tetragonal Sc$_{3}$Fe$_{2}$Au in P4/mmm, no. 123 was studied in DFT-PBEsol, where its ΔH$_{f}$ equals -0.35 eV per atom. rhombohedral InCoF$_{6}$ in R$\bar{3}$, no. 148 was studied in rMS-RPBEl (remark: doubtful: it includes the strain energy of another functional's geometry), where its ΔH$_{f}$ equals -1.93 eV per atom. orthorhombic Sr$_{2}$In$_{2}$Bi in Cmmm, no. 65 was studied in DFT-HSE06 (remark: doubtful: it includes the strain energy of another functional's geometry), where its ΔH$_{f}$ equals -0.58 eV per atom. Within DFT-r2SCAN, cubic U$_{3}$ReO$_{12}$ in Im$\bar{3}$m, no. 229 is found to have a ΔH$_{f}$ of -2.84 eV per atom. orthorhombic MgSc$_{3}$S in Cmmm, no. 65 was studied in DFT-r2SCAN, where its ΔH$_{f}$ equals -0.79 eV per atom. orthorhombic Ni$_{5}$Al$_{6}$ in Immm, no. 71 was studied in DFT (LDA), where its ΔH$_{f}$ equals -0.66 eV per atom. Within DFT-PBEsol, tetragonal Sc$_{4}$Rh$_{3}$Cu in P4/mmm, no. 123 is found to have a ΔH$_{f}$ of -0.83 eV per atom. Within RPA@r²SCAN, Ir2Pt3 in R-3m is found to have a ΔH$_{f}$ of 0.03 eV per atom. tetragonal Tl$_{2}$CdPbS$_{4}$ in I$\bar{4}$2m, no. 121 was studied in DFT-PBEsol, where its ΔH$_{f}$ equals -0.29 eV per atom. LaNiRuSn2 in P4/nmm was studied in DFT-PBEsol, where its ΔH$_{f}$ equals -0.52 eV per atom. Within DFT-HSE06, tetragonal ScCu$_{4}$As$_{2}$ in P4$_{2}$/mnm, no. 136 (remark: doubtful: it includes the strain energy of another functional's geometry) is found to have a ΔH$_{f}$ of -0.47 eV per atom. Within DFT-HSE06, Co5CuIn6 in Cmmm (remark: doubtful) is found to have a ΔH$_{f}$ of 0.04 eV per atom.